DFT results

transition state of the gas-phase oxidative addition Ru(chd)(CO)2 + HCl → RuH(chd)Cl(CO)2, singlet path, step 2 of 2; chd: 1,3-cyclohexadiene by ωB97X-D3(BJ) → length of the Cl–H bond that is cleaved in the reaction 1.64 Å, Cl–H Mayer BO (bond cleaved in the reaction) 0.38, separation of the ruthenium and chlorine atoms between which the reaction forms a bond 2.49 Å, Mayer bond order of the Ru–Cl bond formed in the reaction 0.59, separation of the ruthenium and hydrogen atoms between which the reaction forms a bond 1.65 Å, Mayer bond order of the Ru–H bond formed in the reaction 0.50
gas-phase oxidative addition of HCl to RhCl(CO) to form RhHCl2(CO) by ωB97X-D3(BJ) → product Cl-H distance for the bond that was broken 2.76 Å, product Mayer bond order for the broken chlorine–hydrogen bond 0.00, distance between the newly bonded Rh and Cl atoms in the product 2.25 Å, MBO of the newly formed Rh–Cl bond in the product 0.93, distance between the newly bonded Rh and H atoms in the product 1.49 Å, MBO of the newly formed Rh–H bond in the product 0.90